Experimentally, the interface of GaAs with AlAs has a conduction band offset of 0.29 eV (AlAs's edge is the higher, 300 K) and a valence band offset of 0.45 eV (GaAs's edge is the higher). At the HSE06 with spin–orbit coupling level, the interface of AlAs with GaAs, (001) orientation, at the in-plane lattice constant of AlAs shows an electron barrier from the first layer into the second of -0.118 eV, a hole barrier from the first layer into the second of -0.603 eV, a calculated first layer's gap of 1.99 eV and a calculated second layer's gap of 1.27 eV.